First-principles data

1. gas-phase reaction Ru(allyl)2(cod) + NH3 → Ru(allyl)(NH2)(cod) + propene, cod: 1,5-cyclooctadiene: CCSD(T)//PBE0-D3(BJ) (remark: not checked against measurements; the barrier from the reactants' complex may be much higher) apparent enthalpy barrier of the single step at 298 K, relative to infinitely separated reactants 161.8 kJ mol⁻¹
2. the gas-phase reaction Al(NEtMe)3 → Al(NHMe)(NEtMe)2 + C2H4: PBE0-D3(BJ) (remark: not checked against measurements) one-step activation enthalpy at 298 K 276.3 kJ mol⁻¹, entropy of activation at 298 K and 1 bar (one step) 3 J/(mol K)
3. gas-phase reaction HF + cyclo[OSiH2OSiH2OSiH2OSiH2] → HOSiH2OSiH2OSiH2OSiH2F, second reactant: a molecular model of a siloxane ring of four Si; surface modeled: silica: PBE0-D3(BJ)//ωB97X-D3(BJ) (remark: not checked against measurements) 298 K activation enthalpy for the singlet channel measured from the separated-reactant asymptote 61.3 kJ mol⁻¹
4. gas-phase reaction InH2(OMe) → InH + MeOH: ωB97M-V//PBE0-D3(BJ) (remark: not checked against measurements) one-step activation enthalpy at 298 K 186.1 kJ mol⁻¹, single-step Gibbs free energy barrier at 298 K and 1 bar 184 kJ mol⁻¹, single-step Gibbs free energy barrier at 500 K and 1 bar 183 kJ mol⁻¹, single-step Gibbs free energy barrier at 700 K and 1 bar 182 kJ mol⁻¹
5. gas-phase reaction SiH4 → SiH2 + H2: ωB97M-V//PBE0-D3(BJ) (remark: this method missed its lab check; the saddle lies below the separated products) one-step activation enthalpy at 298 K 233.6 kJ mol⁻¹, single-step Gibbs free energy barrier at 298 K and 1 bar 227 kJ mol⁻¹, single-step Gibbs free energy barrier at 500 K and 1 bar 223 kJ mol⁻¹, single-step Gibbs free energy barrier at 700 K and 1 bar 219 kJ mol⁻¹
6. gas-phase reaction InMe2(dmp) + H2O → InMe2(OH) + NMe2Pr, dmp: 3-dimethylaminopropyl: CCSD(T)//PBE0-D3(BJ) (remark: not checked against measurements; the barrier from the reactants' complex may be much higher) apparent enthalpy barrier of the single step at 298 K, relative to infinitely separated reactants 79.5 kJ mol⁻¹
7. vapor-phase conversion of SiH(CH3)3 and SiH2Cl2 into SiCl(CH3)3 and SiH3Cl by exchange of ligands: CCSD(T)//ωB97X-D3(BJ) (remark: not checked against measurements) 298 K activation enthalpy for the singlet channel measured from the separated-reactant asymptote 154.5 kJ mol⁻¹
8. the gas-phase reaction Zr(CH3)2Cp2 → Zr(CH2)Cp2 + CH4: r²SCAN-D4//PBE0-D3(BJ) (remark: the same calculation in ωB97M-V missed its lab check on main-group barriers) ΔH‡(298 K), single step 149.4 kJ mol⁻¹
9. the gas-phase reaction Zr(iBu)Cl3 → ZrHCl3 + Me2C=CH2: ωB97M(2)//PBE0-D3(BJ) (remark: not checked against measurements; the saddle lies below the separated products) one-step activation enthalpy at 298 K 99.8 kJ mol⁻¹
10. gas-phase reaction In(OMe)3 + H2S → In(OMe)2(SH) + MeOH: PBE0-D3(BJ) (remark: not checked against measurements; the reactants first form a complex; the barrier from the reactants' complex may be much higher) apparent enthalpy barrier of the single step at 298 K, relative to infinitely separated reactants -54.5 kJ mol⁻¹, activation entropy ΔS‡ at 298 K and 1 bar, elementary step, referenced to the isolated reactants -153 J/(mol K)
11. gas-phase reaction Zr(NHEt)(NMe2)3 → Zr(NH2)(NMe2)3 + C2H4: ωB97M-V//PBE0-D3(BJ) (remark: not checked against measurements) one-step activation enthalpy at 298 K 270.8 kJ mol⁻¹, single-step Gibbs free energy barrier at 298 K and 1 bar 272 kJ mol⁻¹, single-step Gibbs free energy barrier at 500 K and 1 bar 272 kJ mol⁻¹, single-step Gibbs free energy barrier at 700 K and 1 bar 272 kJ mol⁻¹
12. the gas-phase reaction W((CH3)3CN)2(N(CH3)2)2 → W((CH3)3CN)2(CH3NCH2) + HN(CH3)2: r²SCAN+rVV10//PBE0-D3(BJ) (remark: the same calculation in ωB97M-V missed its lab check on main-group barriers; the saddle lies below the separated products) ΔH‡(298 K), single step 172.8 kJ mol⁻¹